First-principles data

We ran optB88-vdW on a neutral Zr monovacancy (VZr) (next to 6 S) in SSeZr [P-6m2] (24-atom simulation cell) and found that its mean density of states in a window of roughly ±0.4 eV centred on EF is 0.376 states/eV per atom.